{"compound": "Ga₂Al₃BiSb₃As", "space_group": "#1", "method": "r²SCAN", "crystal density [g/cm^3]": 5.10, "formation energy with respect to competing phases [meV per atom]": 34, "atomisation energy per atom [eV atom⁻¹]": 3.18}
{"compound": "Sb₂Te₂Se", "space_group": "#164", "method": "r2SCAN+rVV10", "crystal density [g/cm^3]": 6.11, "formation energy with respect to competing phases [meV per atom]": -9, "atomisation energy per atom [eV atom⁻¹]": 2.85}
{"compound": "MgNiF₆", "space_group": "#148", "method": "r²SCAN", "crystal density [g/cm^3]": 3.73, "formation energy with respect to competing phases [meV per atom]": -83, "atomisation energy per atom [eV atom⁻¹]": 3.96}
{"compound": "CsMgAlF₆", "space_group": "#74", "method": "r²SCAN", "crystal density [g/cm^3]": 3.90, "formation energy with respect to competing phases [meV per atom]": -43, "atomisation energy per atom [eV atom⁻¹]": 5.01}
{"compound": "LiSiB₆", "space_group": "#74", "method": "r2SCAN+rVV10", "crystal density [g/cm^3]": 2.33, "formation energy with respect to competing phases [meV per atom]": 82, "atomisation energy per atom [eV atom⁻¹]": 5.67}
{"compound": "Li₄MgGa₂", "space_group": "#166", "method": "r²SCAN", "crystal density [g/cm^3]": 2.66, "atomisation energy per atom [eV atom⁻¹]": 2.17, "D(EF) [per eV per atom]": 0.295}
{"compound": "BiMgSbTeO8", "space_group": "C2", "method": "r²SCAN", "crystal density [g/cm^3]": 6.99, "formation energy with respect to competing phases [meV per atom]": 20, "atomisation energy per atom [eV atom⁻¹]": 4.26}
{"compound": "K2CdZnP2", "space_group": "Pmma", "method": "r2SCAN+rVV10", "crystal density [g/cm^3]": 3.45, "formation energy with respect to competing phases [meV per atom]": 19, "atomisation energy per atom [eV atom⁻¹]": 2.50}
{"compound": "NbVO₅", "space_group": "#62", "method": "r2SCAN+U", "crystal density [g/cm^3]": 3.59, "formation energy with respect to competing phases [meV per atom]": 23}
{"compound": "chalcopyrite cadmium silicon arsenide", "measured": "density 5.12 g/cm³ (chalcopyrite, from lattice constants)", "method": "r²SCAN", "crystal density [g/cm^3]": 5.04, "atomisation energy per atom [eV atom⁻¹]": 3.07}
{"compound": "Ge₂ON₂", "space_group": "#36", "method": "r²SCAN", "crystal density [g/cm^3]": 4.55, "formation energy with respect to competing phases [meV per atom]": 4, "atomisation energy per atom [eV atom⁻¹]": 4.69}
{"compound": "Cu₆HfTaTe₇I", "space_group": "#160", "method": "r2SCAN+rVV10", "crystal density [g/cm^3]": 6.92, "formation energy with respect to competing phases [meV per atom]": 36, "atomisation energy per atom [eV atom⁻¹]": 4.03}
{"compound": "W₂FeB₂", "space_group": "#127", "method": "r²SCAN", "crystal density [g/cm^3]": 14.06, "formation energy with respect to competing phases [meV per atom]": -26, "atomisation energy per atom [eV atom⁻¹]": 6.97, "D(EF) [per eV per atom]": 0.35}
{"compound": "MgSi₁₂C₁₂", "space_group": "#187", "method": "r²SCAN", "crystal density [g/cm^3]": 3.18, "formation energy with respect to competing phases [meV per atom]": 37, "atomisation energy per atom [eV atom⁻¹]": 6.21}
{"compound": "NaMn₂Te₃", "space_group": "#194", "method": "r²SCAN", "crystal density [g/cm^3]": 5.37, "formation energy with respect to competing phases [meV per atom]": 40, "atomisation energy per atom [eV atom⁻¹]": 3.06, "D(EF) [per eV per atom]": 0.47}
{"compound": "BaIr₂Be₂", "space_group": "#139", "method": "GGA-PBEsol", "crystal density [g/cm^3]": 9.71, "formation energy with respect to competing phases [meV per atom]": 159, "D(EF) [per eV per atom]": 0.31}
{"compound": "SrFe₃NiP₁₂", "space_group": "#148", "method": "r²SCAN", "crystal density [g/cm^3]": 4.77, "formation energy with respect to competing phases [meV per atom]": -15, "atomisation energy per atom [eV atom⁻¹]": 4.12, "D(EF) [per eV per atom]": 0.02}
{"compound": "Mg₁₄Ti₇O₁₂N₉", "space_group": "#156", "method": "r²SCAN", "crystal density [g/cm^3]": 4.16, "formation energy with respect to competing phases [meV per atom]": 5, "atomisation energy per atom [eV atom⁻¹]": 5.65, "D(EF) [per eV per atom]": 0.14}
{"compound": "YTaRu4Sn2", "space_group": "P4/mmm", "method": "r²SCAN", "crystal density [g/cm^3]": 11.28, "formation energy with respect to competing phases [meV per atom]": -65, "atomisation energy per atom [eV atom⁻¹]": 5.95}
{"compound": "Sc₃NbBe₄Si₄", "space_group": "#164", "method": "r²SCAN", "crystal density [g/cm^3]": 3.61, "formation energy with respect to competing phases [meV per atom]": 11, "atomisation energy per atom [eV atom⁻¹]": 4.95, "D(EF) [per eV per atom]": 0.36}
{"compound": "Sr2Se7O16", "space_group": "P1", "method": "r²SCAN", "crystal density [g/cm^3]": 3.79, "formation energy with respect to competing phases [meV per atom]": 40, "atomisation energy per atom [eV atom⁻¹]": 3.90}
{"compound": "Ca₄Nd₂Pb₂CO", "space_group": "#123", "method": "r²SCAN", "crystal density [g/cm^3]": 6.00, "D(EF) [per eV per atom]": 0.074}
{"compound": "Cs₂CuTaSe₄", "space_group": "#70", "method": "r²SCAN", "crystal density [g/cm^3]": 4.97, "formation energy with respect to competing phases [meV per atom]": -17, "atomisation energy per atom [eV atom⁻¹]": 4.10}
{"compound": "LiZnGe", "space_group": "#216", "method": "GGA-PBEsol", "crystal density [g/cm^3]": 4.83, "D(EF) [per eV per atom]": 0.34}